{"compound": "HfAu8", "space_group": "No. 139", "method": "vdW-DF2", "near-Fermi-level density of states (DOS, window half-width ≈ 0.4 eV) [states/eV per atom]": 0.484}
{"compound": "MgCd4HgTe6", "space_group": "No. 8", "system": "neutral Cd monovacancy (site 3 of 4), 36-atom supercell, referenced to the pure elements", "method": "r²SCAN", "formation energy [eV]": 3.01}
{"compound": "Zr4InSiC2", "space_group": "No. 187", "system": "neutral interstitial C, 32-atom supercell, referenced to the pure elements", "method": "PBEsol", "formation energy [eV]": 0.52}
{"compound": "CoPt3", "space_group": "Pm-3m", "system": "Rh substituting for Co, 1 in 8", "method": "PBEsol", "near-Fermi-level density of states (DOS, window half-width ≈ 0.4 eV) [states/eV per atom]": 1.334, "spin polarisation in the vicinity of the Fermi level [%]": -38.02, "largest on-site spin moment [μ_B]": 2.005}
{"compound": "GaAlPSb (010)", "space_group": "No. 8", "system": "slab thickness = 6.1 Å", "method": "HSE06", "average nearest-neighbor distance ⟨d_NN⟩ [Å]": 2.422, "film thickness t from the outermost nuclear positions [Å]": 4.822, "smallest interatomic separation [Å]": 2.303}
{"compound": "TiTa (100)", "space_group": "No. 129", "system": "slab thickness = 11.4 Å", "method": "HSE06", "near-Fermi-level density of states (DOS, window half-width ≈ 0.2 eV) [states/eV per atom]": 1.119}
{"compound": "SrMgGe", "space_group": "Pnma", "system": "(001) surface, 16.9 Å film", "method": "r2SCAN+D3(BJ)", "VBM depth below vacuum [eV]": 2.22}
{"compound": "NaIBr2", "space_group": "No. 194", "system": "Se atom occupying a Br lattice site, site fraction 1/16", "method": "EV93", "net spin magnetic moment per cell [μ_B]": 1.004, "largest on-site spin moment [μ_B]": 0.296}
{"compound": "LaSc2Rh9 (100)", "space_group": "No. 12", "system": "slab thickness = 4.2 Å", "method": "r²SCAN", "remark": "doubtful: it includes the strain energy of another functional's geometry", "surface energy [J m-2]": 2.00}
{"compound": "chalcopyrite magnesium germanium phosphide", "system": "Se atom occupying a Ge lattice site, 25% Se-doped", "experiment": "undoped MgGeP2 (sphalerite, F-43m): band gap 2.0 eV", "method": "MN12-SX", "calculated largest eigenvalue gap in the neighborhood of the Fermi level [eV]": 0.492, "calculated E_LUMO − E_HOMO [eV]": 0.492}
{"compound": "Ga2AlN2As", "space_group": "No. 6", "system": "neutral Al on the Ga site (site 3 of 4), 24-atom supercell, referenced to the pure elements", "method": "LDA", "remark": "doubtful: it includes the strain energy of another functional's geometry", "formation energy [eV]": -1.09}
{"compound": "chalcopyrite CdSiAs2", "space_group": "I-42d", "system": "Sr substituting for Cd, 1 in 8", "method": "rSCAN", "remark": "doubtful: it includes the strain energy of another functional's geometry", "energy of substitution [eV]": -0.68}
{"compound": "β-sodium azide (10-10)", "system": "slab thickness = 10.5 Å", "method": "r²SCAN", "VBM depth below vacuum [eV]": 4.06}
{"compound": "WMoS2Te2", "space_group": "No. 10", "method": "PBEsol+DMFT", "largest paramagnetic-state d-shell local moment at long times [μ_B]": 0.000, "highest instantaneous on-site magnetic moment of the d electrons [μ_B]": 1.751}
{"compound": "orthorhombic beryllium silicon nitride (100)", "space_group": "No. 33", "system": "slab thickness = 12.4 Å", "method": "HSE06", "calculated energy gap [eV]": 3.79}
{"compound": "Cd5HgSSe5", "space_group": "No. 146", "method": "HSE06", "calculated largest eigenvalue gap in the neighborhood of the Fermi level [eV]": 1.373, "calculated E_LUMO − E_HOMO [eV]": 1.373}
{"compound": "KNO2", "space_group": "P21/c", "system": "(001) surface, 13.4 Å film", "method": "r²SCAN", "VBM depth below vacuum [eV]": 5.40}
{"compound": "CuBiHfS4", "space_group": "No. 74", "method": "DD-RSH-CAM", "calculated largest eigenvalue gap in the neighborhood of the Fermi level [eV]": 1.249, "calculated E_LUMO − E_HOMO [eV]": 1.249}
{"compound": "GeSi2", "space_group": "P2/m", "system": "neutral Ge vacancy (site 2 of 2), 48-atom cell, Ge-rich", "method": "r²SCAN", "formation energy [eV]": 3.88}
{"compound": "In4GaP2Sb3", "space_group": "No. 5", "method": "HSE06", "calculated energy gap [eV]": 0.31}
{"compound": "Sr3SiCl2", "space_group": "No. 12", "system": "Te atom occupying a Cl lattice site, site fraction 1/10", "method": "HSE06", "energy of substitution [eV]": 0.73}
{"compound": "In3Ga3S2Te4", "space_group": "No. 8", "method": "PET-MAD-S 1.6+D3(BJ) (machine-learned potential)", "B_0 [GPa]": 22}
{"compound": "Ba2Au4Zn3Ga", "space_group": "No. 115", "system": "neutral H interstitial, supercell of 30 atoms", "method": "r²SCAN", "near-Fermi-level density of states (DOS, window half-width ≈ 0.4 eV) [states/eV per atom]": 0.415}
{"compound": "LaSnO", "space_group": "No. 129", "system": "N atom occupying an O lattice site, site fraction 1/8", "method": "HSE06", "remark": "doubtful", "near-Fermi-level density of states (DOS, window half-width ≈ 0.4 eV) [states/eV per atom]": 0.249}